At the HSE06 on r2SCAN geometries level, an O atom (bonded to 1 Ga and 3 Zn; 2.84 Å from the defect) at interstitial H (charge +1; as a hydroxyl; nearest metals Ga at 2.3 Å, In at 2.5 Å, Ga at 2.5 Å, Zn at 2.6 Å and Ga at 2.7 Å) in amorphous InGaZnO4 (cooled at 270 K/ps) (remark: such values missed their lab check; a learned potential made the glass) shows a nuclear quadrupole coupling constant C_Q of ¹⁷O of -3.26 MHz.

At the r²SCAN level, an O atom (bonded to 1 In, 1 Ga and 1 Zn; 3.93 Å from the defect) at interstitial H (charge +1; as a hydroxyl; nearest metals Zn at 2.4 Å, Ga at 2.5 Å, Zn at 2.6 Å, Zn at 2.8 Å and Zn at 2.9 Å) in In-Ga-Zn oxide (amorphous, 1:3:6 metal atomic ratio) (remark: such values missed their lab check; a learned potential made the glass; the sign means little, as η is near 1) shows a nuclear quadrupole coupling constant C_Q of ¹⁷O of 4.79 MHz and an electric-field-gradient (EFG) asymmetry η of 0.97.

According to r²SCAN, an O atom (bonded to 1 In and 2 Ga; 3.72 Å from the defect) at interstitial H (charge -1; as H on metal; nearest metals Zn at 1.7 Å, Zn at 1.8 Å, In at 2.1 Å, In at 3.1 Å and In at 3.3 Å) in In-Ga-Zn oxide (amorphous, 2:1:1 metal atomic ratio) (remark: such values missed their lab check; a learned potential made the glass; usually not the lowest form at this charge) has a nuclear quadrupole coupling constant C_Q of ¹⁷O of 4.26 MHz and an electric-field-gradient (EFG) asymmetry η of 0.47.

At the HSE06 on r2SCAN geometries level, an O atom (bonded to 3 In and 1 Ga at 1.89 to 2.37 Å) in amorphous In-Ga-Zn oxide (In:Ga:Zn = 3:1:2) (defect-free, quenched sample 7) (remark: such values missed their lab check; a learned potential made the glass) shows a nuclear quadrupole coupling constant C_Q of ¹⁷O of 4.83 MHz.